Simulation summary

We ran PET-MAD-S 1.6 (machine-learned potential) on WSi3C4 in P3m1 and found that its V/N is 10.9 A^3/atom.